| Formula | Symmetry | System | Theory | Remark | Result |
|---|---|---|---|---|---|
| cubic Sc2O3 | #206 | potassium in an interstitial position (K(i)) | HSE | this charge state isn't settled | distance from the K atom to its nearest neighbour, O (charge -1) 2.33 Å |
| corundum (Al2O3) | - | potassium replacing aluminum (K(Al)) | HSE | - | distance from the K atom to its nearest neighbour, O (charge 0) 2.16 Å; displacement of the K atom from the lattice site (charge 0) 0.55 Å |
| HfZrO4 | P-1 | K on Hf's site, an ordered alloy | HSE | - | distance from the K atom to its nearest neighbour, O (charge +1) 2.33 Å; displacement of the K atom from the lattice site (charge +1) 0.76 Å; distance from the K atom to its nearest neighbour, O (charge -1) 2.31 Å; displacement of the K atom from the lattice site (charge -1) 0.20 Å; distance from the K atom to its nearest neighbour, O (charge -3) 2.31 Å; displacement of the K atom from the lattice site (charge -3) 0.12 Å |
| rhombohedral barium metatitanate | - | potassium dopant on a titanium site | DD-RSH-CAM | this charge state isn't settled | distance from the K atom to its nearest neighbour, O (charge +1) 2.36 Å; displacement of the K atom from the lattice site (charge +1) 0.48 Å; distance from the K atom to its nearest neighbour, O (charge -1) 2.36 Å; displacement of the K atom from the lattice site (charge -1) 0.40 Å; distance from the K atom to its nearest neighbour, O (charge -3) 2.33 Å; displacement of the K atom from the lattice site (charge -3) 0.14 Å |